Computed values

Calculations on the point defect W_Ta (6-fold site) in Ta2Zr [P6_3/mmc] (1 out of 24) with TM (remark: doubtful: it includes the strain energy of another functional's geometry) yield a substitution energy of -0.30 eV.